First-principles data

Within r2SCAN, a Ga atom (bonded to 4 O; 3.59 Å from the defect) at interstitial H (charge -1; as H on metal; nearest metals Ga at 1.5 Å, Ga at 2.6 Å, Ga at 2.6 Å, In at 2.9 Å and Zn at 3.2 Å) in amorphous In-Ga-Zn oxide (In:Ga:Zn = 1:4:1) (remark: such values missed their lab check; a learned potential made the glass; usually not the lowest form at this charge; includes a lasting rearrangement of the glass) is found to have a nuclear quadrupole coupling constant C_Q of ⁷¹Ga of 16.2 MHz and an EFG tensor asymmetry of 0.24.

Si3H8(ads) on C54-TiSi2(111) (Si-term., 13.2 F/nm² preadsorbed) (in-plane cell area 1.36 nm²) was studied in optB88-vdW//rev-vdW-DF2 (remark: the same calculation in rev-vdW-DF2 missed its lab check on clean surfaces; the surface itself rearranges; the layer rearranges into a lower form than its reference; it may split as it lands; an adsorbed state may be short-lived; the layer has a lower arrangement that the search missed; the search may have missed a lower arrangement of the layer; may include a further rebuilding of the surface; the layer is metastable; it binds differently on the clean surface), where its shift in adsorption energy vs. the clean surface (positive if weaker) equals 0.14 eV.

Within RPBE//rev-vdW-DF2, CHCHCHCCHCH* → CHCHCCHCCH* + H* on Rh(100) (remark: not checked against measurements) is found to have a Δ_rE for separately adsorbed species of -0.10 eV.

Within r2SCAN-D4/SMD//B3LYP-D4, Ge–O scission by HF2⁻(aq) in the Ge(OH)3-OSiH3 cluster representing the oxide of SiGe (explicit solvation by 6 further H2O, 1 mol dm⁻³ etchant, by an associative mechanism) (remark: this method missed its lab check; the change with temperature is unreliable) is found to have a decadic logarithm of the Eyring–Polanyi rate per bond in s⁻¹ at 80 °C with etchant at 1 mol dm⁻³ of 6.2.

Within CCSD(T)//ωB97X-D3(BJ), the gas-phase dissociation GaMe2Ph → GaMe2 + Ph (remark: not checked against measurements) is found to have a D_0 of 3.84 eV.

an O vacancy holding one H in amorphous In-Ge oxide (In:Ge = 5:1) was studied in HISS (remark: a learned potential made the glass; not checked against measurements; leaves out levels buried in the valence band; some of its traps are shallow in r2SCAN, and may ionise in a larger cell), where its scatter (standard deviation) over sites of the occupied Kohn-Sham defect level, q = -1 equals 0.46 eV.

Within r2SCAN, a Zn atom (bonded to 4 O; 2.16 Å from the defect) at an O vacancy (charge +2; the missing O was bonded to 1 In and 3 Zn; nearest metals In at 1.9 Å, Zn at 2.2 Å, Zn at 2.6 Å, Zn at 3.0 Å and Zn at 3.3 Å) in a-In-Zn-O (cation ratio In:Zn = 1:1) (remark: not checked against measurements; a learned potential made the glass; includes a lasting rearrangement of the glass; without the cell's charged background, about 0.2 eV higher per unit of positive charge; with the core hole its sign may differ) is found to have a Zn 1s binding energy shift without final-state effects, relative to the Zn average in the defect-free film of 0.42 eV and a Zn 1s BE shift (initial state only, same atom, defective minus pristine) of 0.40 eV.

Within HSE06, a F–Y defect pair (F_O–Y_Zr) in monoclinic O2Zr [P2_1/c] (charge +1, spin 1/2, on the O site with 3 Zr at a mean 2.09 Å, about C1 symmetry, nucleus: O with 2 Zr at 2.16 to 2.18 Å and 1 Y at 2.40 Å, with the most spin) is found to have a spin-up minus spin-down p occupation in the atom's PAW sphere of 0.643 electrons.

Within r2SCAN+rVV10, the band of the C-H stretch of CH3 bonded to C (the higher in wavenumber of 2 such; one mode per cell) at the reacting site after the step ZnEt2 → ZnEt* + Et* on clean Mo(110) (in-plane cell area of 1.1 nm²) (remark: such values missed their lab check in r2SCAN+rVV10; the product may have lower forms) is found to have a wave number (harmonic) of 3044 1/cm, a ν_anh (Morse estimate) of 2913 1/cm and a harmonic freq. (deuterated, H → D) of 2209 1/cm.

Within RPBE on r2SCAN+rVV10 geometries, one Mn atom on free-standing monolayer h-BN with a single B vacancy, at 4% biaxial tension (remark: the same calculation in r2SCAN+rVV10 missed its lab check) is found to have an E_b at the lowest-energy site, relative to the free atom (positive = bound) of 7.78 eV, an E_TS − E_free atom for penetration through the sheet of -7.49 eV, a ΔE at the most stable site, relative to an adatom on the defect-free sheet of -7.86 eV and an energy difference between the penetration transition state and an adatom on the pristine sheet, positive if the transition state is higher of -7.56 eV.

Within harmonic transition-state theory on optB88-vdW//rev-vdW-DF2, RuF5* → RuF4* + F* on Ru(0001) precovered with 15.7 Zn/nm² (in-plane cell area 1.02 nm²) (remark: the same calculation in rev-vdW-DF2 missed its lab check on clean surfaces' barriers; an adsorbed state may be short-lived; it may split as it lands; may be too fast, as any rise to the separated fragments isn't counted) is found to have a log10(k_f/s⁻¹) at 200 °C of 9.5, a log10(k_f/s⁻¹) at 300 °C of 9.9 and a log10(k_f/s⁻¹) at 400 °C of 10.1.

Within r2SCAN+rVV10, the reaction As-As + HF → As-F + H-As of one molecule with one As-As bond in As2Se3 in non-crystalline form (chosen typical bond 2.46 Å, attacked As 2×Se + 1×As, leaving As 2×Se + 1×As at 88°, 105° to the bond) (remark: this method missed its lab check on reaction energies; a learned potential made the glass) is found to have a reaction free energy ΔG (T = 25 °C, p = 1 bar for each gas) of 0.84 eV, a reaction free energy ΔG (T = 400 °C, p = 1 bar for each gas) of 1.36 eV and a reaction free energy ΔG (T = 900 °C, p = 1 bar for each gas) of 2.02 eV.